Calculated properties

| compound | system | theory | remark | result |
|---|---|---|---|---|
| GaMe3 adsorbed on hydroxylated bixbyite Y2O3(111), with 3.1 bridging OH per nm² | coverage 0.52 per nm², intact | r2SCAN+rVV10 | - | surface distortion energy 0.27 eV; deformation energy of the adsorbate 0.66 eV; interaction energy of the deformed adsorbate and surface -2.95 eV; E_ads,nl (nonlocal dispersion part of the adsorption energy) -0.42 eV |
| hydroxylated α-Al2O3(1-102), with 4.1 terminal OH and 4.1 bridging OH per nm² | reaction O-H* + HfCl4 → O-HfCl3* + HCl (first ligand exchange), 1.22 nm² cell | ωB97M-V//r2SCAN+rVV10 | r2SCAN+rVV10 missed its lab check on barriers | forward barrier from an intermediate state 1.81 eV; apparent activation energy (TS relative to the separated reactants) -2.17 eV; barrier for the back reaction out of an intermediate 1.73 eV; effective energy barrier including the desorption step (largest climb from any state to any later state) 1.96 eV |
| rutile-phase TiO2 containing 2 Al in place of Ti and 1 vacant O site per 8 formula units | lowest arrangement found, (101) film clamped to the lattice of MoO2, space group P1, the ideal rutile cell's axes | PBEsol on r2SCAN+rVV10 geometries | this method missed its lab check | ε∞,aa 4.99; relative permittivity at optical frequencies for E ∥ b 5.21; optical dielectric constant along the c axis 6.31 |
| reactant complex of the gas-phase protolysis WH2Cp2 + HCl → WHCp2Cl + H2 | singlet | ωB97X-D3(BJ) | - | H–H distance (bond formed in the reaction) 1.68 angstrom; Mayer bond index for the H-H bond formed by the reaction 0.04 |